HSE06 run on RbKLu2P2O [I4mm, No. 107] finished: calculated band gap = 0.92 eV
HSE06 run on CsRbLi2Te2 [P4mm] finished: calculated band gap = 2.99 eV
PBEsol run on LaYSbBi [R3m, No. 160], -1% uniaxial strain along [11-20] finished: calculated band gap = 0.00 eV
PBEsol+DMFT run on PdSn4 [Ccce, No. 68], +1% uniaxial strain along [100] finished: calculated band gap = 0.00 eV
HSEsol run on Ta3O8 [Pmma, No. 51], +1.5% uniaxial strain along [010], other dimensions held finished: calculated band gap = 0.00 eV
r²SCAN+rVV10 run on C8H6Se2 [P21/c, No. 14], at 6 GPa finished: calculated band gap = 2.10 eV
sX-LDA run on ZnGa2GeO6 [R3, No. 146] finished: calculated band gap = 4.92 eV
r2SCAN run on Pd5Cu [Cmmm, No. 65], +0.75% biaxial strain in the (001) plane finished: calculated band gap = 0.00 eV
HSE06 run on Sb2CrO2S3 [I4/mmm, No. 139], no spin finished: calculated band gap = 0.00 eV
HSE06+D3(BJ) run on NbTiMoS6 [P3m1, No. 156], +1% biaxial strain in the (0001) plane finished: calculated band gap = 0.00 eV
HSE06 run on CuCdHgGaTe4 [I-4, No. 82] finished: calculated band gap = 0.91 eV
r2SCAN run on CdHgZn2S4 [I-42m], on the lattice of MgHgZn2S4 finished: calculated band gap = 1.50 eV
HSE06 run on In2GaAs3 [C2/m, No. 12], at 2 GPa finished: calculated band gap = 0.00 eV
LDA run on Sn5Se7 [P-3m1, No. 164] finished: calculated band gap = 0.00 eV
HSE06 run on PdAu4Ag3 [I4/mmm, No. 139], +1.2% biaxial strain in the (001) plane finished: calculated band gap = 0.00 eV
HSE12 run on HfO2 [P42/nmc, No. 137] finished: calculated band gap = 6.85 eV [experimental value: HfO2 (phase not stated): band gap 5.6 eV (approximate, gate dielectric)]
HSE06 run on Ru3MoN2 [P3m1, No. 156], on the lattice of Ta3MoN2 finished: calculated band gap = 0.00 eV
HSE06 run on AgKIn2O2 [Cm] finished: calculated band gap = 0.00 eV
r2SCAN run on CdZn4Se4Te [R3m], -1% biaxial strain in the (0001) plane finished: calculated band gap = 0.17 eV
r2SCAN run on Al4GaP3As2 [Cm, No. 8] finished: calculated band gap = 1.56 eV
MS-B86bl run on V4N3 [I4/mmm] finished: calculated band gap = 0.00 eV
HSE06 run on Ni4Cu5Sn3 [P3m1, No. 156], +1% biaxial strain in the (11-20) plane, other dimensions held finished: calculated band gap = 0.00 eV
HSE06 run on AgCuO [P21/m, No. 11] finished: calculated band gap = 1.63 eV
rVV10 run on PtV2S6 [C2/m], at 6 GPa finished: calculated band gap = 0.00 eV